Computed values

Al at the Mg position in BaMgSiS4 (space group No. 11) (1 in 4) was studied in MACE-MPA-0 (machine-learned potential), where its ΔE_sub equals 1.45 eV. C substituting for N (site 1 of 2) in YHf2N3 (space group C2/m) (1 in 15) was studied in r2SCAN+SOC, where its average DOS within approximately ±0.4 eV of the Fermi level equals 0.222 states/eV per atom. Within HSE06, As at the Sn position in IrSn (space group No. 164) (1 in 18) is found to have an average DOS within approximately ±0.4 eV of the Fermi level of 0.297 states/eV per atom. MgNb2Rh3 (space group P4/mmm) was studied in PET-OMAD-S (machine-learned potential), where its formation enthalpy equals -0.45 eV atom⁻¹.